Calculated properties

When the (100) CsCNS surface (Pnma) (slab thickness = 4.0 Å) is calculated with r2SCAN, the calculated band gap is 4.9 eV.
When Hf3SiO8 (Immm) is calculated with PBEsol, the volume is 11 Å³/atom.
We ran WC on a substitutional Ba impurity at the La site (Ba_La) in LaIr3B2 (P6/mmm) (Ba doping level: 25%) and found that its density of states within about 0.4 eV of the Fermi level is 0.311 states/eV per atom.
We ran LAK on Ca substituting for Sc in ScIn3O6 (R3) (1 in 4) and found that its net spin moment of the cell is 0.998 μB and its largest spin moment on one atom is 0.076 μB.
We ran optB88-vdW on a neutral missing C atom (v_C) in TaNb2CN2 (P-6m2) (+1.5% biaxial strain in the (0001) plane of the ordered structure, 24-atom supercell, referenced to the pure elements) (remark: doubtful: it includes the strain energy of another functional's geometry) and found that its formation energy is 2.2 eV.
We ran LDA on a neutral Ga-on-In antisite in CuAu-ordered InGaSb2 (P-4m2) (32-atom cell) and found that its calculated gap between filled and empty levels is 0.000 eV.
We ran PBEsol on Fe3NiAsP (Pmn21) and found that its formation energy is -0.4 eV/atom.
When a neutral missing Ge atom (v_Ge) in ordered Sn0.125Ge0.125Si0.75 (P-42m) (vs. pure elements, 32 atoms/cell) is calculated with SCAN (remark: doubtful: it includes the strain energy of another functional's geometry), the formation energy is 3.3 eV.